Computed values

RPBE predicts that Heusler GaFeCo<sub>2</sub>(110) (remark: on (110), next to Co and Fe) has a dissociative adsorption barrier of gas-phase N<sub>2</sub> (RPBE) of 1.57 eV and a RPBE transition-state energy for N<sub>2</sub> dissociation of 1.57 eV.